According to PBEsol, ordered LaIn0.5Al0.5 (P4/mmm, tetragonal) has a density of states within about 0.2 eV of the Fermi level of 0.550 states/eV per atom, a mean Fermi velocity of 3.186 10⁵ m/s, a shear modulus (Hill average) of 25.63 GPa, a Young's modulus (Hill average) of 66.45 GPa, an elastic constant C11 of 69.23 GPa and an elastic constant C12 of 45.46 GPa.